Computed values

Q: What does GGA-PBE give for a (110)-oriented surface of SnSiC$_2$ in I$\bar{4}$2d (5.0 Å thin film)?
A: The work function is 4.88 eV.

Q: What does PBE+D3(BJ) give for a substitutional carbon impurity at the nitrogen site (CN) (site 2 of 2) in beta-silicon nitride (12.5% C substitution)?
A: The net spin moment of the cell is 1 μB and the largest spin moment on one atom is 0.758 μB.